* lone tin atom on a free-standing one-layer 1H-MoSe2 membrane with one missing Se atom in the top face: r2SCAN+rVV10 (remark: this method missed its lab check) adsorption energy at the most stable site, relative to the isolated atom (positive = bound) 3.55 eV, energy of the transition state for crossing the sheet, with the free atom as zero 2.29 eV, energy change on moving one Sn atom from the bulk to its most stable site -0.16 eV, E_TS for penetration vs. bulk Sn 5.68 eV, ΔE_min (ref. adatom on pristine sheet) -2.43 eV, energy of the penetration transition state referenced to the adatom on the pristine sheet 3.41 eV
* Bi adsorbed on free-standing single-layer GaSe: DFT-HSE06 (remark: the defect holds the carrier little better than the perfect sheet does; the same atoms are lower as another defect; such values missed their lab check) (−2/−1) CTL above the VBM 3.42 eV, (−2/−1) CTL below the CBM -0.58 eV, (-1/-2) charge transition level relative to the vacuum level -2.89 eV
* Pca2_1 HfO2 (010) slab in vacuum (6 cation layers), polar along c, each face carrying 4 H2O per 26 Å² surface cell: one-shot HSE06 on r2SCAN+rVV10 orbitals and geometries (remark: not checked against measurements; some molecules are loosely bound and turn easily; sensitive to the arrangement of H; the k-mesh can miss a band edge) electron affinity measured from the bulk E_C to the mean of the two surface vacuum levels 2.33 eV
* adsorbate-free Pt(111), one impact of a neutral 14.3 eV Xe atom, 45° off-normal incidence, aimed along a line 0.70 Å from one top-layer Pt atom and 1.57 Å from another, substrate temperature 0 K, depths relative to the highest substrate atom, negative above it: r2SCAN molecular dynamics (remark: one trajectory, not a mean) E_k(slab) after 90.5 fs 1.35 eV, E_k(slab) after 94.6 fs 2.58 eV, E_k(slab) after 141.6 fs 4.21 eV, E_k(slab) after 187.1 fs 3.34 eV, E_k(slab) after 209.8 fs 3.42 eV, E_k(slab) after 255.5 fs 2.35 eV
* α-In2Se3-type In2S3 monolayer, in a form with sixfold metals and the middle anion moved towards a lower metal, on its own relaxed lattice: DFT (LDA) (remark: not checked against measurements) energy difference ΔE with respect to the polar phase -72.94 meV per 5-atom cell
* gaseous V(O)H3, name: trihydridooxovanadium: PBE0-D3(BJ)//ωB97X-D3(BJ) (remark: not checked against measurements; lacks the spin-orbit correction) adiabatic ionization potential with rearrangement of the cation 7.06 eV
* gas-phase reaction Se(OEt)2 + NH3 → Se(NH2)(OEt) + EtOH: transition-state theory on PBE0-D3(BJ) (remark: not checked against measurements; the barrier from the reactants' complex may be much higher) log10 of the rate per molecule in s⁻¹ at a co-reactant partial pressure of 100 Pa and 200 °C -11.7, log10 of the rate per molecule in s⁻¹ at a co-reactant partial pressure of 100 Pa and 300 °C -9.2, log10 of the rate per molecule in s⁻¹ at a co-reactant partial pressure of 100 Pa and 400 °C -7.5
* amorphous oxide of In and Zn in the atomic ratio 2:1, In atom (bonded to 6 O at 2.07 to 2.27 Å), defect-free, melt-quenched sample 1: LAK on r2SCAN geometries (remark: such values missed their lab check, which had only other elements; a learned potential made the glass) ¹¹⁵In quadrupolar coupling constant C_Q -120 MHz
* freestanding (001)-oriented rutile TiO2 (P42/mnm) film 10 cation layers thick, 2 by 2 cell, each surface having taken up 4 H2O for every 84 Å²: r2SCAN+rVV10 (remark: this method missed its lab check) γ_surf (mean of both faces, relative to the crystal and free H2O at 0 K) 0.47 J m-2, adsorption energy per H2O relative to the bare film (negative if favorable) -1.574 eV
* pentatitanium trisilicide (P63/mcm, No. 193), Cu diffusing by the vacancy mechanism, replacing titanium, paired with a vacancy on the Ti sublattice, rich limits from elemental solids or vacancy formation energy falling to zero, secondary compounds ignored: RPBE on r2SCAN geometries (remark: the same calculation in r2SCAN missed its lab check; diffusion in real samples may be far faster) E_a for diffusion, equilibrium c_v, Ti-rich 4.87 eV, E_a for diffusion, equilibrium c_v, Si-rich 3.67 eV
* ruthenium monosilicide (Pm-3m, No. 221), γ-line for a rigid shift of 1/2[11-1] on the (112) plane: LDA on r2SCAN geometries (remark: not checked against measurements; the energy rises all the way to the end) γ_us (normal relaxation only) 1908 mJ/m²
* aluminum antimonide (F-43m, No. 216), phosphorus replacing antimony at the intrinsic stacking fault on the (111) plane, charge state 0: r2SCAN (VASP) (remark: not checked against measurements; no larger than its uncertainty) change in the fault energy per 1% of sites (of the Sb sites, estimated for a dilute random solution) -0.1 mJ/m²
* hexagonal lanthanum oxide (P-3m1, No. 164), H–N defect pair (H(i)–N(O)), charge 0, at a 6-fold site of O, C3v symmetry, local vibrational mode: the 2nd highest of 2, a bend or wag of H across its bond to N, 2-fold degenerate: DFT-r2SCAN proportion of the vibrational mode's kinetic energy localised on the hydrogen of the defect 0.98
* cubic SrTiO3 (Pm-3m), Ru on Sr's site: r2SCAN with HSE06 band edges (remark: a charge may not be stable; a further charge may be stable) lower limit of the stable charge states -2 e
* gas-phase reaction Ga(NMe2)3 + H2O → Ga(NMe2)2(OH) + HNMe2: ωB97M(2)//PBE0-D3(BJ) (remark: not checked against measurements) enthalpy of reaction at 298 K -23.5 kJ mol⁻¹
* reaction of adsorbed ScCp2Cl with adsorbed AlCl3 to give adsorbed ScCp2 and adsorbed AlCl4 on the Al/Sc-terminated (111) surface of Al3Sc: harmonic transition-state theory on rev-vdW-DF2 (remark: this method missed its lab check on barriers; further bonds break past the saddle) common logarithm of the rate constant of the forward reaction in s⁻¹ per site, at 200 °C and unit coverages 6.0, common logarithm of the rate constant of the forward reaction in s⁻¹ per site, at 300 °C and unit coverages 7.2, common logarithm of the rate constant of the forward reaction in s⁻¹ per site, at 400 °C and unit coverages 8.1, 300 °C reverse rate constant per site at unit coverages, log10(k/s⁻¹) 13.1
* tetragonal lead titanate (P4mm, No. 99), substitutional Cu on the Ti site (Cu(Ti)), chemical potentials referenced to the elemental phases: rev-vdW-DF2 with HSE06 band edges (remark: not checked against measurements) formation energy with the Fermi level at midgap 7.60 eV, thermodynamically stable charge state at E_F = E_VBM + E_g/2 -2 e
* amorphous Ga2O3, Ga atom (neighbours O at 1.83, 1.87, 1.87 and 1.88 Å; nearest metal Ga at 2.97 Å; 4.08 Å from the defect) at an O vacancy holding one H (charge 0; as H on metal; the missing O was bonded to 3 Ga; nearest metals Ga at 2.2 Å, Ga at 2.4 Å, Ga at 2.6 Å, Ga at 3.1 Å and Ga at 3.3 Å): DFT-r2SCAN (remark: a learned potential made the glass; this form is never the stable one in HSE06) site-projected s spin magnetisation (PAW sphere) 0.002 electrons, on-site p spin magnetisation within the PAW radius 0.003 electrons, d-projected spin population within the atomic PAW sphere 0.001 electrons
* hydrogen ingress at the stepped (321) face of molybdenum, 1.8 H atoms per nm², from the lowest-energy site up to 2.15 Å below the surface to the lowest-energy site 2.15–4.3 Å below it, without tunneling: RPBE + harmonic transition-state theory on rescaled rev-vdW-DF2 geometries and vibrations log₁₀ rate constant (s⁻¹) at 200 °C 11.1, log₁₀ rate constant (s⁻¹) at 300 °C 11.5, log₁₀ rate constant (s⁻¹) at 400 °C 11.8
* 16-formula-unit anatase TiO2 cell containing 2 Nd_Ti and 1 oxygen vacancy (V_O), most stable of the configurations tested, unstressed, P1 space group: r2SCAN+rVV10 (remark: not checked against measurements) effective co-ordination number of titanium 5.5, maximum displacement of titanium atoms from their ideal sites 0.46 Å, maximum displacement of oxygen atoms from their ideal sites 0.79 Å
* amorphous InGaZnO4 (a-InGaZnO4), Zn atom (bonded to 4 O; 3.44 Å from the defect) at interstitial H (charge -1; as H on metal; nearest metals In at 1.8 Å, In at 1.9 Å, Ga at 3.1 Å, Ga at 3.2 Å and Zn at 3.4 Å): HSE06 on r2SCAN geometries (remark: such values missed their lab check; a learned potential made the glass; usually not the lowest form at this charge; includes a lasting rearrangement of the glass; the sign means little, as η is near 1) ⁶⁷Zn C_Q -26.4 MHz
* gaseous MoF5Cl⁺, doublet, cation of: chloropentafluoromolybdenum: ωB97X-D3(BJ) Mo Hirshfeld charge 1.23 e, min. signed Hirshfeld charge on one F atom -0.11 e, most positive fluorine Hirshfeld atomic charge -0.06 e, Cl Hirshfeld charge 0.29 e, spin population (Hirshfeld) of the molybdenum atom 0.01, minimum Hirshfeld atomic spin population ρ_s(F) 0.00
* SiH2OC(CH3)(CHC(CH3)(O)) adsorbed on Si-terminated CoSi2(111): rev-vdW-DF2 r_max(C–C), adsorbate-internal bonds 1.52 Å, length of the longest C-O bond within the adsorbed species 1.45 Å, adsorbate O–Si bond length 1.66 Å, length of the longest Si-H bond within the adsorbed species 1.80 Å
* O2(ads) → 2 O(ads) on acac-covered Ru(0001) (1.9 ligands nm⁻²), 1.59 nm² cell, acac: acetylacetonate: RPBE//rev-vdW-DF2 (remark: not checked against measurements; an adsorbed state may be short-lived) reaction energy at infinite separation of the adsorbed species -3.10 eV
* gaseous IrCl(CO)3, p = 10 Pa, p(N2) = 100 Pa: unimolecular rate theory on ωB97M-V//PBE0-D3(BJ) (remark: this method missed its lab check on main-group rates) log10 of the upper-bound overall first-order rate of one-step unimolecular decomposition in s⁻¹ at 100 °C -2.8, log10 of the upper-bound overall first-order rate of one-step unimolecular decomposition in s⁻¹ at 200 °C 0.7, log10 of the upper-bound overall first-order rate of one-step unimolecular decomposition in s⁻¹ at 300 °C 2.7, log10 of the upper-bound overall first-order rate of one-step unimolecular decomposition in s⁻¹ at 400 °C 3.9, temperature giving an upper bound of 0.01 s⁻¹ on the total first-order rate constant for one-step unimolecular decomposition 115 °C
* transition state in the aqueous cleavage of the In-O bond of In(OH)2(H2O)-OIn(OH)2(H2O) (a cluster model of In2O3) by water (helped by NH3), 3 further explicit waters, etchant at 1 mol/L, hydrolysis; at this point: In-O breaks: ωB97M-V/SMD//B3LYP-D4 In-O WBO (bond to leaving group) 0.07, net atomic charge of the indium centre from intrinsic atomic orbitals 1.59 e, IAO charge on the leaving O -0.92 e
* excess Cu atom in non-crystalline Al3O3N, Fermi level in the centre of the gap: r2SCAN+rVV10 on r2SCAN geometries (remark: not checked against measurements; a learned potential made the glass) thermodynamically stable charge state 1 e
* intralayer Co interstitial in free-standing monolayer 2H-MoTe2: DFT-HSE06 (remark: such sites, shapes and spins missed their lab check) total spin magnetisation (q = 0) 1 μB, minimum Co–Mo distance for defect charge 0 2.35 Å, Co Bader charge, charge state 0 -0.05 e, minimum Co–Mo distance for defect charge -1 2.42 Å, Co Bader charge, charge state -1 0.15 e, minimum Co–Mo distance for defect charge -2 2.43 Å
* excess Be atom in non-crystalline WN, relaxation started from the biggest holes in the network, averaged over sites: RPBE on r2SCAN geometries (remark: not checked against measurements; a learned potential made the glass; the glass settled further at some sites) solution energy with respect to elemental bulk Be -0.57 eV
* reaction NiCp2* + H* → Ni(Cp)* + CpH* on Ni/Si-terminated NiSi(111): RPBE//rev-vdW-DF2 (remark: this method puts whole depositions too far uphill) reaction energy at infinite separation of the adsorbed species -1.66 eV
* free pair of neutral silicon and rhodium atoms, putative electronic ground state: scalar-relativistic r2SCAN energy of the second-lowest electron configuration found relative to the lowest at r = 0.3 Å 0.94 eV, energy of the second-lowest electron configuration found relative to the lowest at r = 0.35 Å 0.60 eV, energy of the second-lowest electron configuration found relative to the lowest at r = 0.4 Å 0.69 eV, energy of the second-lowest electron configuration found relative to the lowest at r = 0.45 Å 0.84 eV, energy of the second-lowest electron configuration found relative to the lowest at r = 0.6 Å 0.17 eV, energy of the second-lowest electron configuration found relative to the lowest at r = 0.7 Å 0.11 eV
* H interstitial in an amorphous In-Ga mixed oxide (In:Ga = 1:5 by moles of metal), structure 5, 180 atoms per cell, E_F = E_C, μ = ½E(H2): DFT-r2SCAN (remark: a learned potential made the glass; not checked against measurements) site-minimum formation energy, charge +1 -0.66 eV, formation energy of the charge -1 defect at its most stable site, with only hydrides counted in the -1 state 0.53 eV